- FeNiB$_2$ [#26]: DFT (PBEsol) ΔH$_f$ -0.41 eV atom⁻¹
- SrSO$_3$ (strontium sulphite) [#11]: LAK (remark: doubtful: it includes the strain energy of another functional's geometry) ΔH$_f$ -2.45 eV atom⁻¹ [measured: SrSO3 (phase not stated): formation enthalpy = -1177 kJ/mol (298 K)]
- LiAg [I41/amd]: LAK (remark: doubtful: it includes the strain energy of another functional's geometry) ΔH$_f$ -0.10 eV atom⁻¹
- Pt$_3$IrSi$_4$ [#8]: DFT (PBEsol) ΔH$_f$ -0.77 eV atom⁻¹
- Zn$_3$As$_2$P$_4$ [#215]: DFT-LDA ΔH$_f$ 0.12 eV atom⁻¹
- Zn2SSe [R3m]: PET-MAD-S 1.6 (machine-learned potential) ΔH$_f$ -0.94 eV atom⁻¹
- HfTaW$_2$O$_8$ [#2]: DFT (PBEsol) ΔH$_f$ -2.46 eV atom⁻¹
- HfZr2S2Se2Te2 [C2]: vdW-DF-cx (remark: doubtful: it includes the strain energy of another functional's geometry) ΔH$_f$ -1.29 eV atom⁻¹
- Sc$_3$InAl$_2$N$_6$ [#8]: BLYP (remark: doubtful: it includes the strain energy of another functional's geometry) ΔH$_f$ -1.44 eV atom⁻¹
- Li2BaSi [Pmmn]: DFT (PBE) ΔH$_f$ -0.28 eV atom⁻¹
- GeHfSiN4 [P21/m]: LAK (remark: doubtful: it includes the strain energy of another functional's geometry) ΔH$_f$ -0.98 eV atom⁻¹
- BaCaPd$_4$As$_4$ [#139]: DFT (PBEsol) ΔH$_f$ -0.73 eV atom⁻¹
- MoReS$_2$Se$_2$ [#8]: PBE+D3(BJ) ΔH$_f$ -0.57 eV atom⁻¹
- SnGeSi$_2$O$_8$ [#1]: r2SCAN meta-GGA ΔH$_f$ -2.31 eV atom⁻¹
- C11b tungsten silicide: SCAN (remark: doubtful: it includes the strain energy of another functional's geometry) ΔH$_f$ -0.26 eV atom⁻¹ [measured: formation enthalpy = -91.8 kJ/mol]
- In2GaAl2As5 [R3m]: PBE+D3(BJ) (remark: doubtful: it includes the strain energy of another functional's geometry) ΔH$_f$ -0.30 eV atom⁻¹
- YScInN$_3$ [#44]: DFT (PBEsol) ΔH$_f$ -1.21 eV atom⁻¹
- HfZr$_3$Si$_4$Se$_2$S$_2$ [#107]: DFT (PBEsol) ΔH$_f$ -1.23 eV atom⁻¹
- TiMo$_2$SnS$_8$ [#12]: DFT (PBE) ΔH$_f$ -0.67 eV atom⁻¹
- YVAs4 [Pmn21]: PET-OMat-S (machine-learned potential) ΔH$_f$ -0.52 eV atom⁻¹
- HfZrGe$_2$O$_8$ [#82]: DFT (PBEsol) (remark: doubtful: it includes the strain energy of another functional's geometry) ΔH$_f$ -2.69 eV atom⁻¹
- vacancy-ordered double perovskite caesium hexachloroplumbate(IV): PW91 (remark: doubtful: it includes the strain energy of another functional's geometry) ΔH$_f$ -1.43 eV atom⁻¹
- HfRe$_2$ [#194]: DFT (PBEsol) ΔH$_f$ -0.37 eV atom⁻¹
- ordered Mg$_{0.4}$Zn$_{0.6}$O [#160]: PBEsol+D3(BJ) (remark: doubtful: it includes the strain energy of another functional's geometry) ΔH$_f$ -1.98 eV atom⁻¹
- SrPbHfTiO6 [Pmm2]: r2SCAN meta-GGA (remark: doubtful: it includes the strain energy of another functional's geometry) ΔH$_f$ -3.15 eV atom⁻¹
- In$_2$CO [#160]: SevenNet-l3i5 (machine-learned potential) ΔH$_f$ -0.18 eV atom⁻¹
- InS (indium(II) sulfide) [#194], sheet, 1 monolayer: DFT-LDA (remark: doubtful: it includes the strain energy of another functional's geometry) ΔH$_f$ -0.59 eV atom⁻¹
- ordered Sb$_2$Se$_{1.5}$Te$_{1.5}$ [#12]: DFT-LDA (remark: doubtful: it includes the strain energy of another functional's geometry) ΔH$_f$ -0.16 eV atom⁻¹
- HfSnS2Se2 [Pm]: r2SCAN meta-GGA (remark: doubtful: it includes the strain energy of another functional's geometry) ΔH$_f$ -1.01 eV atom⁻¹
- Li4Bi2NbSbO12 [Imm2]: DFT-LDA (remark: doubtful: it includes the strain energy of another functional's geometry) ΔH$_f$ -1.69 eV atom⁻¹
- Al2GaAs3 [Imm2]: r2SCAN meta-GGA ΔH$_f$ -0.57 eV atom⁻¹
- W$_2$CoNi [#47]: MACE-MPA-0 (machine-learned potential) ΔH$_f$ 0.05 eV atom⁻¹